Crystal & System & Method & Energy difference ΔE with respect to the unstrained lattice [meV per atom] & Average in-plane normal stress (+ tensile, − compressive) [GPa] \\
\hline
shandite Co$_3$Sn$_2$S$_2$ & under biaxial strain of +3% in the (10-10) plane & MACE-MPA-0 (machine-learned potential) & 15.84 & 4.981 \\